DFT results

formula  method  remark  ideal work of separation (W_sep) [J m-2]
P-3m1 Ta2C(0001) on P4/nmm NaMgAs(001), fit 2  r2SCAN+rVV10  this method failed a lab check: work of separation  0.738